Q: What does Boltzmann equation in PBEsol give for V6Cd3HgAg2Sr4O24 [C2/c, #15] (temperature: 300)?
A: The mean relative phonon linewidth at 300 K (BTE, PBEsol) is 14.73 %.